amorphous multicomponent oxide with In, Ga and Zn cations in a mole ratio of 1:1:2, O atom (neighbours Ga at 1.86 Å (which has 4 O), Zn at 2.09 Å (3 O), In at 2.12 Å (6 O), Zn at 2.13 Å (4 O); 3.5 Å from the defect) at an O vacancy (charge 0; the missing O was bonded to 3 In and 1 Zn; nearest metals In at 1.8 Å, Zn at 1.8 Å, In at 2.2 Å, In at 2.9 Å and Zn at 3.7 Å), broadened by 1 eV, energy scale aligned to the experimental peak of ZnO by r²SCAN with half a core hole (remark: such values missed their lab check; a learned potential made the glass) -> O K-edge XANES onset energy at σ = 0.25 Mb 532.63 eV, E_centroid (O K-edge XAS, 528–548 eV) 538.67 eV, location of the 1st of 2 maxima in the O K-edge absorption cross-section 536.0 eV, energy of the 2nd of 2 peaks in the O K-edge XANES 539.7 eV
near-interfacial H_i defect in an a-Al2O3/a-InGaZn4O7 stack, depth of 1.7 Å in amorphous InGaZn4O7 from interface 2, 1 O neighbor(s) in charge state +1, 2 Zn neighbor(s) in charge state -1 by HSE06 (remark: one site in one model; one charge is only metastable; its depth differs with its charge; this method missed its lab check) -> +1/0 trap level above the valence band edge of amorphous InGaZn4O7 5.32 eV, trap level (+1/0) below EC of a-InGaZn4O7 -2.85 eV, +1/0 trap level above the valence band edge of amorphous Al2O3 5.47 eV, trap level (+1/0) below EC of a-Al2O3 -0.04 eV
surface decomposition of HCHO* to CH2* + O* on the Al termination of Al3Ti(110) by optB88-vdW//rev-vdW-DF2 (remark: not checked against measurements) -> surface reaction energy ΔE, each adsorbate in its own cell -1.83 eV
gaseous CF2CFCF2, name: pentafluoroallyl radical by binary-encounter-Bethe (BEB) theory on Hartree-Fock orbitals with an ωB97M-V threshold (remark: not checked against measurements) -> ⟨σ_ion v⟩ for Maxwellian electrons at kT_e = 2 eV 1.6e-16 m³/s, ⟨σ_ion v⟩ for Maxwellian electrons at kT_e = 3 eV 9.6e-16 m³/s, ⟨σ_ion v⟩ for Maxwellian electrons at kT_e = 5 eV 5.9e-15 m³/s, ⟨σ_ion v⟩ for Maxwellian electrons at kT_e = 10 eV 3.7e-14 m³/s
gaseous SiMe3(StBu)⁻, doublet, in loosely held pieces, anion of: (tert-butanethiolato)trimethylsilane by ωB97X-D3(BJ) -> smallest Si–C separation 1.901 angstrom, silicon–sulfur distance 2.044 angstrom
baddeleyite-type hafnium dioxide, chromium substitutional on hafnium (Cr_Hf), charge -2, spin 2, about C1 symmetry, nucleus: O with 3 Hf at 2.06 to 2.15 Å, 2.71 Å from the atom with the most spin by HSE06 -> ¹⁷O principal hyperfine coupling constant (smallest in magnitude) -4.12 MHz, ¹⁷O HFC principal value Aii (second largest in magnitude) -4.14 MHz, ¹⁷O principal hyperfine coupling constant (largest in magnitude) -6.50 MHz, core correction A1c to the ¹⁷O Fermi-contact hyperfine coupling 0.26 MHz
methylated amorphous SiO2 (a model of SiOCH), with 2.8 Si-CH3 and 1.4 OH per nm², reaction O-[C6H15Si]* + Ru(EtCp)2 → O-Ru(EtCp)* + [C6H15Si]EtCp (Ru(EtCp)2 = bis(ethylcyclopentadienyl)ruthenium) at a full inhibitor layer of (tert-butyl)(dimethylamino)dimethylsilane (bound by SiMe2(tBu)(NMe2) + H* → SiC6H15* + C2H7N; 0.7 per nm²), 1.45 nm² cell, gas at 10 Pa by transition-state theory on r²SCAN+rVV10 (remark: not checked against measurements; a structure isn't fully relaxed; from a constrained structure, not a true saddle; one patch of a glass that a learned potential made; the slab may have a lower form; with estimated vibrations) -> log₁₀ of the Arrhenius prefactor for the surface reaction starting from the adsorbed state, in s⁻¹, at 250 °C 13.2, base-10 logarithm of the unimolecular rate constant from the adsorbed state in s⁻¹ at 250 °C -19.2
zinc(II) oxide, complex of a copper substitutional on zinc and a missing zinc atom (Cu_Zn–v_Zn), at the energy minimum of the migration path by PBEsol (remark: a rival form or path lies close; the supercell may bias an open shell's anisotropy; not checked against measurements) -> min eig(Pij), elastic dipole tensor, q = -2, EF − E_VBM = 0 (positive for expansion) -2.0 eV, intermediate principal component of the defect elastic dipole in charge state -2, Fermi energy at the valence-band maximum, positive for a defect that expands the host -0.5 eV, maximum principal elastic dipole, charge -2, EF − E_VBM = 0 (positive for expansion) 0.7 eV
gas-phase dissociative electron attachment e⁻ + Ge(OEt)2 → Ge(OEt)⁻ + OEt by B2GP-PLYP-D3(BJ)//ωB97X-D3(BJ) (remark: not checked against measurements; a structure keeps a stray imaginary mode) -> reaction threshold energy from thermochemistry at 0 K 3.38 eV
gas-phase conversion of SnCl4 to Sn(SiHCl2)Cl3 via silylation by SiH2Cl2 with release of HCl by ωB97M-V//ωB97X-D3(BJ) (remark: not checked against measurements) -> enthalpy of activation at 298 K (singlet pathway, from separated reactants) 219.8 kJ mol⁻¹
amorphous InGaZnO4 (a-InGaZnO4), In atom (bonded to 6 O; to 5 O without the defect; 2.71 Å from the defect) at interstitial H (charge +1; as a hydroxyl; nearest metals Zn at 2.4 Å, Zn at 2.5 Å, Zn at 2.6 Å, In at 2.7 Å and Zn at 2.9 Å) by LAK on r²SCAN geometries (remark: such values missed their lab check, which had only other elements; a learned potential made the glass; includes a lasting rearrangement of the glass) -> quadrupole coupling constant C_Q of ¹¹⁵In 187 MHz
H at an interstitial site in amorphous In-Ga-Zn oxide (In:Ga:Zn = 2:2:1 at. ratio), hydroxyl on Ga and In (O–metal distances 1.83 and 2.16 Å in that order), charge +1, closest O to H outside the hydroxyl at 1.61 Å by r²SCAN (remark: a learned potential made the glass; this method's wavenumbers just missed their lab check) -> ω(O-H), harmonic stretch 2922 1/cm, bond length d(O-H) 1.004 angstrom, Bader net charge on hydrogen 0.63 e
the aqueous reaction H2O2 + Si(OH)3(SiH3) → H2O + Si(OH)3(OSiH3), undissociated molecules at 1 mol/L in pure water, no explicit solvent by ωB97M-V/C-PCM//B3LYP-D4 (remark: checked against only a few measurements) -> free energy of reaction ΔGr (T = 25 °C) -549.1 kJ mol⁻¹
amorphous In2O3 (a-In2O3), O atom (bonded to 5 In at 2.25 to 2.44 Å), quenched, defect-free, sample ID 3 by LAK on r²SCAN geometries (remark: such values missed their lab check; a learned potential made the glass) -> ¹⁷O NMR quadrupolar coupling parameter C_Q 2.57 MHz
near-interfacial H_i defect in an a-Al2O3/a-SiO2 stack, depth of 3.5 Å in amorphous SiO2 from interface 2, 1 O neighbor(s) in charge state +1, 2 Al neighbor(s) in charge state -1 by r²SCAN (remark: one site in one model; not converged with the cell's size; its depth differs with its charge; the same calculation in HSE06 missed its lab check) -> spacing of the (q/q−1) and (q+1/q) charge transition levels, U_eff = ε(q/q−1) − ε(q+1/q), at q = 0 -2.88 eV
amorphous MoO3 with 4.1 OH per nm² (a model of molybdenum's native oxide), MoO2Cl2 adsorbed on a full inhibitor layer of butylphosphonic acid (bound by BuPO3H2 + OH* → PC4H10O3* + H2O; 3.4 per nm²), 1.46 nm² cell by rev-vdW-DF2//r²SCAN+rVV10 (remark: not checked against measurements; one patch of a glass that a learned potential made) -> energy of molecular adsorption, with negative values meaning bound -0.54 eV